First-principles data

BiLiSe₂ (space group P3m1, No. 156); r²SCAN+rVV10; modulus of rigidity (G) 11 GPa; Young's modulus of elasticity 31 GPa
AsGeInS (space group P6₃mc, No. 186); r²SCAN+rVV10; modulus of rigidity (G) 21 GPa; Young's modulus of elasticity 52 GPa
Sn4O7 (space group P21/c); r²SCAN; modulus of rigidity (G) 52 GPa; Young's modulus of elasticity 123 GPa
ordered Ba₃V₂Se₀.₅S₇.₅ (space group Cc, No. 9); r²SCAN; modulus of rigidity (G) 11 GPa; Young's modulus of elasticity 29 GPa